Calculated properties

We ran r2SCAN on BaCaCuN (Cmcm) and found that its density is 4.515 g/cm³, its mean distance to the nearest neighbour is 2.535 Å, its lattice constant a is 3.857 Å, its lattice constant b is 20.51 Å, its lattice constant c is 4.742 Å and its mean distance from Ba to its 2 nearest neighbours is 2.744 Å.
We ran r2SCAN on Ba2SrFe2SnO9 (P-3m1) and found that its density is 6.499 g/cm³, its mean distance to the nearest neighbour is 2.118 Å, its lattice constant a is 5.620 Å, its lattice constant c is 6.881 Å, its mean distance from Sr to its 12 nearest neighbours is 2.782 Å and its mean distance from Ba to its 12 nearest neighbours is 2.825 Å.